Computed values

| Compound | Space group | System | Functional | Remark | Result |
|---|---|---|---|---|---|
| cubic NiSi2 | Fm-3m | B at an interstitial site | r²SCAN | not checked against measurements; the real crystal may never be dilute in its defects | relative formation energy of B (most stable site = 0) under extreme Ni-rich conditions, at which a native defect forms at no energy cost 2.43 eV; relative formation energy of B (most stable site = 0) under extreme Si-rich conditions, at which a native defect forms at no energy cost 2.82 eV; defect formation energy relative to the lowest-energy B site, with chemical potentials halfway between their extremes 2.07 eV |
| cubic Al3Sc | Pm-3m | B replacing Al | GGA-PBEsol | not checked against measurements | relative formation energy of B (most stable site = 0) under extreme Al-rich conditions, at which a native defect forms at no energy cost 0.91 eV; relative formation energy of B (most stable site = 0) under extreme Sc-rich conditions, at which a native defect forms at no energy cost 0.07 eV; defect formation energy relative to the lowest-energy B site, with chemical potentials halfway between their extremes 0.49 eV |
| cubic W | Im-3m | B substituting for W in an off-center position | GGA-PBEsol | not checked against measurements | site energy of B relative to its most favourable site, E_f − E_f,min 0.46 eV |
| MoSi2 | I4/mmm | off-center B on Mo's site | GGA-PBEsol | not checked against measurements | relative formation energy of B (most stable site = 0) under extreme Mo-rich conditions, at which a native defect forms at no energy cost 7.96 eV; relative formation energy of B (most stable site = 0) under extreme Si-rich conditions, at which a native defect forms at no energy cost 0.04 eV; defect formation energy relative to the lowest-energy B site, with chemical potentials halfway between their extremes 3.65 eV |
| TiSi2 | Cmcm | B on Si's site, the 4c Si site whose nearest neighbor is Si at 2.38 Å | r²SCAN | not checked against measurements | relative formation energy of B (most stable site = 0) under extreme Ti-rich conditions, at which a native defect forms at no energy cost 0.00 eV; relative formation energy of B (most stable site = 0) under extreme Si-rich conditions, at which a native defect forms at no energy cost 0.00 eV; defect formation energy relative to the lowest-energy B site, with chemical potentials halfway between their extremes 0.00 eV |
| cubic CoSi2 | Fm-3m | B replacing Co | GGA-PBEsol | not checked against measurements | relative formation energy of B (most stable site = 0) under extreme Co-rich conditions, at which a native defect forms at no energy cost 0.00 eV; relative formation energy of B (most stable site = 0) under extreme Si-rich conditions, at which a native defect forms at no energy cost 0.00 eV; defect formation energy relative to the lowest-energy B site, with chemical potentials halfway between their extremes 0.00 eV |
| orthorhombic TiSi | Pnma | B replacing Si | GGA-PBEsol | not checked against measurements | relative formation energy of B (most stable site = 0) under extreme Ti-rich conditions, at which a native defect forms at no energy cost 0.00 eV; relative formation energy of B (most stable site = 0) under extreme Si-rich conditions, at which a native defect forms at no energy cost 0.66 eV; defect formation energy relative to the lowest-energy B site, with chemical potentials halfway between their extremes 0.00 eV |
| orthorhombic RhSi | Pnma | B replacing Si | RPBE | not checked against measurements | relative formation energy of B (most stable site = 0) under extreme Rh-rich conditions, at which a native defect forms at no energy cost 0.00 eV; relative formation energy of B (most stable site = 0) under extreme Si-rich conditions, at which a native defect forms at no energy cost 1.26 eV; defect formation energy relative to the lowest-energy B site, with chemical potentials halfway between their extremes 0.00 eV |